With vdW-DF3-opt2, we obtain for orthorhombic AlHf2Si2 in Immm, no. 71 (-0.8% biaxial strain in the (010) plane) an electronic density of states near the Fermi level (within about 0.2 eV) of 0.400 states/eV per atom.